r2SCAN-D4//ωB97X-D3(BJ) run on the reactant complex of the gas-phase reaction WCl5 + cyclo[OSiH2OSiH2OSiH2OSiH2] → W(OSiH2OSiH2OSiH2OSiH2Cl)Cl4, doublet; second reactant: a molecular model of a siloxane ring of four Si; surface modeled: silica (remark: not checked against measurements; strong spin-orbit coupling is left out) finished: ΔH(298 K) relative to separated reactants = -36.0 kJ/mol
PW6B95-D3(BJ)//ωB97X-D3(BJ) run on reactant complex (RC) for RuF₅ + HN(CH₃)₂ → Ru(N(CH₃)₂)F₄ + HF (protolysis, gas phase), quartet state (remark: not checked against measurements) finished: ΔH(298 K) relative to separated reactants = -240.6 kJ/mol
r2SCAN-D4//ωB97X-D3(BJ) run on reactant complex of the gas-phase ligand exchange Ti(N(CH3)2)2Cl2 + SiH3N(CH3)2 → Ti(N(CH3)2)3Cl + SiH3Cl, singlet spin state (remark: not checked against measurements) finished: ΔH(298 K) relative to separated reactants = -24.1 kJ/mol
r2SCAN-D4//ωB97X-D3(BJ) run on the reactant complex of the gas-phase protolysis Ta(NH2)F4 + NH3 → Ta(NH2)2F3 + HF, singlet (remark: not checked against measurements) finished: ΔH(298 K) relative to separated reactants = -99.0 kJ/mol
PW6B95-D3(BJ)//ωB97X-D3(BJ) run on pre-reaction complex of the gas-phase protolysis Ta(CH₃O)₂Br₃ + CH₃OH → Ta(CH₃O)₃Br₂ + HBr, singlet spin state (remark: not checked against measurements) finished: ΔH(298 K) relative to separated reactants = -77.4 kJ/mol
PW6B95-D3(BJ)//ωB97X-D3(BJ) run on the product complex of the gas-phase abstraction Ru(cod)(CO)3 + O → Ru(cyclo[CH2CH2CHCHCH2CHCHCH])(CO)3 + OH, triplet; cod: 1,5-cyclooctadiene (remark: not checked against measurements) finished: ΔH(298 K) relative to separated reactants = -217.1 kJ/mol
PW6B95-D3(BJ)//ωB97X-D3(BJ) run on post-reaction adduct of the vapor-phase silylation Zr(N(CH₃)₂)4 + SiH₄ → Zr(N(CH₃)₂)3(SiH₃) + HN(CH₃)₂, singlet spin state (remark: not checked against measurements) finished: ΔH(298 K) relative to separated reactants = 10.5 kJ/mol
PBE0-D3(BJ)//ωB97X-D3(BJ) run on the product complex of the gas-phase abstraction Zn(C2H5)2 + O → Zn(CH3CH)(C2H5) + OH, triplet (remark: not checked against measurements) finished: ΔH(298 K) relative to separated reactants = -203.4 kJ/mol
PW6B95-D3(BJ)//ωB97X-D3(BJ) run on the product complex of the gas-phase protolysis Ti(CH3CH(CH3)O)4 + HCOOH → Ti(CH3CH(CH3)O)3(HCOO) + CH3CH(CH3)OH, singlet (remark: not checked against measurements) finished: ΔH(298 K) relative to separated reactants = -64.0 kJ/mol
r2SCAN-D4//ωB97X-D3(BJ) run on the reactant complex of the gas-phase oxidative addition Rh(MeCp) + PH3 → RhH(MeCp)(PH2), triplet (remark: not checked against measurements) finished: ΔH(298 K) relative to separated reactants = -186.0 kJ/mol
PBE0-D3(BJ)//ωB97X-D3(BJ) run on entrance-channel complex of the gas-phase PtF₆ + SiH₂Cl₂ → PtHF₅ + SiHCl₂F exchange reaction, S = 1 (remark: not checked against measurements; strong spin-orbit coupling is left out) finished: ΔH(298 K) relative to separated reactants = -11.8 kJ/mol
PBE0-D3(BJ)//ωB97X-D3(BJ) run on exit-channel complex of the gas-phase Zn(CH₃)₂ + O → Zn(CH₂)(CH₃) + OH abstraction, S = 1 (remark: not checked against measurements; a structure keeps a stray imaginary mode) finished: ΔH(298 K) relative to separated reactants = -140.7 kJ/mol